With GGA-PBEsol, we obtain for a single Pt adatom on Ti(0001) under 1.5% of biaxial compression (remark: the program warned about an electronic state) a nearest Ti neighbor distance at the minimum-energy binding site of 2.44 Å, a vertical adatom height in the most favourable adsorption site, referenced to the clean surface's outermost atom of 1.71 Å and an abs(μ_spin) on the adatom (Hirshfeld, lowest site) of 0.01 Bohr magnetons.